Computed values

[MACE-MPA-0 (machine-learned potential)] Cd5Zn3S7Se [P3m1, no. 156], neutral missing S atom (site 6 of 7), 48-atom supercell, referenced to the pure elements: defect formation enthalpy ΔHf = 2.44 eV
[PBEsol] BaTiRhP2 [I-4m2, no. 119], neutral missing Ti atom, 25-atom supercell, referenced to the pure elements: defect formation enthalpy ΔHf = 2.94 eV
[PET-MAD-S 1.6 (machine-learned potential)] Ba4Ga3Ge [Pmm2], neutral Ba vacancy (next to 8 Ba, 3 Ga and 4 Ge), 32-atom cell, from the pure elements: defect formation enthalpy ΔHf = 2.20 eV
[SevenNet-l3i5 (machine-learned potential)] BaAu2O2 [I4_1/amd, no. 141], neutral H at an interstitial site, 30-atom supercell, referenced to the pure elements: defect formation enthalpy ΔHf = 0.12 eV
[r²SCAN] MgNi2IrO6 [R3], neutral Ni vacancy (site 2 of 2), 40-atom cell, from the pure elements (remark: doubtful): defect formation enthalpy ΔHf = 3.72 eV
[AM05] BaMg3Ga2 [P-1, no. 2], neutral missing Ba atom, 36-atom supercell, referenced to the pure elements (remark: doubtful: it includes the strain energy of another functional's geometry): defect formation enthalpy ΔHf = 3.59 eV
[PBEsol] MgLa2Au3Ga4 [P-4m2, no. 115], neutral Mg self-interstitial, 30-atom supercell, referenced to the pure elements: defect formation enthalpy ΔHf = 1.91 eV
[HSE06] Zr5Si2As [Fmmm, no. 69], neutral missing As atom, 32-atom supercell, referenced to the pure elements (remark: doubtful: it includes the strain energy of another functional's geometry): defect formation enthalpy ΔHf = 5.93 eV
[PBEsol] Y3O [P6_322, no. 182], neutral missing Y atom, 24-atom supercell, Y-rich conditions: defect formation enthalpy ΔHf = 2.01 eV
[PBEsol] SrLaAg2Ge2 [P-3m1, no. 164], neutral La self-interstitial, 24-atom supercell, referenced to the pure elements: defect formation enthalpy ΔHf = 0.80 eV
[PBEsol] Co2Al3 [I4/mmm, no. 139], neutral missing Al atom (next to 9 Al and 5 Co), 25-atom supercell, Al-rich conditions: defect formation enthalpy ΔHf = 1.72 eV
[r²SCAN] GaBNP [Pmc21], neutral N vacancy, 32-atom cell, from the pure elements: defect formation enthalpy ΔHf = 2.85 eV
[PET-OMat-S (machine-learned potential)] MgY2Ni [P4/mmm, no. 123], neutral Mg self-interstitial, 32-atom supercell, referenced to the pure elements: defect formation enthalpy ΔHf = 1.11 eV
[rVV10] La2H2Cl3I [P3m1, no. 156], neutral Cl self-interstitial, 32-atom supercell, referenced to the pure elements: defect formation enthalpy ΔHf = 1.04 eV
[r²SCAN] WMoGeSi3 [P4mm, no. 99], neutral Ge-on-Mo antisite defect, 24-atom supercell, referenced to the pure elements: defect formation enthalpy ΔHf = 6.03 eV
[r2SCAN+SOC] TiNb2Ru4Al [R-3m, no. 166], neutral Ru-on-Al antisite defect, 32-atom supercell, referenced to the pure elements: defect formation enthalpy ΔHf = 2.72 eV